Task: estimate the HSE06 + SOC result for holes in La2Bi2Ti3O12 (space group I4/mmm).
Answer: Seebeck coefficient (1e+18 cm⁻³ doping, 600 K) 776 uV/K, Seebeck coefficient (1e+19 cm⁻³ doping, 600 K) 578 uV/K, Seebeck coefficient (1e+20 cm⁻³ doping, 600 K) 382 uV/K and Seebeck coefficient (1e+21 cm⁻³ doping, 600 K) 201 uV/K

Task: estimate the r²SCAN + SOC result for holes in Ag2InBS4 (space group I-4).
Answer: Seebeck coefficient (1e+18 cm⁻³ doping, 600 K) 711 uV/K, Seebeck coefficient (1e+19 cm⁻³ doping, 600 K) 513 uV/K, Seebeck coefficient (1e+20 cm⁻³ doping, 600 K) 319 uV/K and Seebeck coefficient (1e+21 cm⁻³ doping, 600 K) 150 uV/K

Q: What does r²SCAN + SOC give for free carriers (electrons) in Ti2Sn (space group P63/mmc) (remark: The undoped crystal's own electrons and holes change the coefficient by 10 μV/K or more up to 10²¹ per cm³ at 300 K, up to 10²¹ at 600 K and up to 10²¹ at 900 K, and the second set's often at heavier doping and lower temperature too. Those values, of which some even have their sign reversed, hang on the overlap, and on giving electrons and holes the same relaxation time. HSE06 gives these bands no gap)?
A: The Seebeck coefficient (1e+18 cm⁻³ doping, 600 K) is 8 uV/K, the Seebeck coefficient (1e+19 cm⁻³ doping, 600 K) is 7 uV/K, the Seebeck coefficient (1e+20 cm⁻³ doping, 600 K) is 2 uV/K and the Seebeck coefficient (1e+21 cm⁻³ doping, 600 K) is -45 uV/K.

Q: What does HSE06 + SOC give for free carriers (electrons) in GeS (space group P21/m)?
A: The Seebeck coefficient (1e+18 cm⁻³ doping, 600 K) is -392 uV/K, the Seebeck coefficient (1e+19 cm⁻³ doping, 600 K) is -230 uV/K and the Seebeck coefficient (1e+20 cm⁻³ doping, 600 K) is -83 uV/K.

Task: estimate the HSE06 result for electrons in Bi2O(SO4)2 (space group P-1).
Answer: Seebeck coefficient (1e+18 cm⁻³ doping, 600 K) -636 uV/K, Seebeck coefficient (1e+19 cm⁻³ doping, 600 K) -438 uV/K, Seebeck coefficient (1e+20 cm⁻³ doping, 600 K) -237 uV/K and Seebeck coefficient (1e+21 cm⁻³ doping, 600 K) -26 uV/K

Task: estimate the r²SCAN + SOC result for free carriers (electrons) in stannite Cu2CdSnS4 (space group I-42m) (remark: The undoped crystal's own electrons and holes change the coefficient by 10 μV/K or more up to 10¹⁸ per cm³ at 600 K and up to 10¹⁹ at 900 K, and the second set's often at heavier doping and lower temperature too. Those values hang on the gap, and on giving electrons and holes the same relaxation time. r2SCAN usually makes a gap too narrow. HSE06 gives these bands a gap of 1.07 eV).
Answer: Seebeck coefficient (1e+18 cm⁻³ doping, 600 K) -186 uV/K, Seebeck coefficient (1e+19 cm⁻³ doping, 600 K) -133 uV/K and Seebeck coefficient (1e+20 cm⁻³ doping, 600 K) -55 uV/K

Task: estimate the HSE06 + SOC result for p-type conduction in Sb2Te2S (space group R-3m).
Answer: Seebeck coefficient (1e+18 cm⁻³ doping, 600 K) 184 uV/K, Seebeck coefficient (1e+19 cm⁻³ doping, 600 K) 205 uV/K and Seebeck coefficient (1e+20 cm⁻³ doping, 600 K) 166 uV/K

Q: What does r²SCAN + SOC give for holes in Cu2ZnSnSe3S (space group P1) (remark: The undoped crystal's own electrons and holes change the coefficient by 10 μV/K or more up to 10¹⁸ per cm³ at 300 K, up to 10¹⁹ at 600 K and up to 10²⁰ at 900 K, and the second set's often at heavier doping and lower temperature too. Those values, of which some even have their sign reversed, hang on the gap, and on giving electrons and holes the same relaxation time. r2SCAN usually makes a gap too narrow. HSE06 gives these bands a gap of 0.86 eV)?
A: The Seebeck coefficient (1e+18 cm⁻³ doping, 600 K) is -87 uV/K, the Seebeck coefficient (1e+19 cm⁻³ doping, 600 K) is 250 uV/K, the Seebeck coefficient (1e+20 cm⁻³ doping, 600 K) is 276 uV/K and the Seebeck coefficient (1e+21 cm⁻³ doping, 600 K) is 122 uV/K.